Simulation summary

r2SCAN+rVV10 run on monoclinic Br2I2In2Pb [C2/m, monoclinic] finished: computed band gap = 1.66 eV